Simulation summary

## Pb3Sn2SeTe4 (space group R-3m), +0.8% (11-20) biaxial strain
HSE06 results
remark: without LO-TO splitting
highest-frequency Γ mode without LO–TO splitting: 136 cm^-1

## InGa3VSb5 (space group R3m)
r2SCAN results
formation energy per atom: -0.10 eV/atom

## NiCuTe (space group F-43m), -3% (001) biaxial strain
r2SCAN results
density of electronic states g(E) within roughly 0.2 eV on either side of the Fermi level: 0.497 states/eV per atom
average band velocity magnitude at EF: 5.904 10⁵ m/s
strain energy: 7.756 meV per atom
mean in-plane normal stress in the tension-positive convention: -2.096 GPa

## ZrTiS4Br4 (space group C2)
r²SCAN+D3(BJ) results
remark: without LO-TO splitting
highest-frequency Γ mode without LO–TO splitting: 575 cm^-1